Computed values

We ran r2SCAN with HSE06 band edges on the O-terminated diamond(110)/TaNi₂Ga interface (remark: this method failed its lab check) and found that its electron barrier is 3.23 eV and its hole barrier is 2.07 eV.
When Zn0.9375Mg0.0625Se/GaAs0.9375Sb0.0625 on GaAs0.9375Sb0.0625(110) is calculated with HSE06 + SOC (remark: this method failed a lab check: barrier for electrons), the electron barrier from the first layer into the second is -0.116 eV.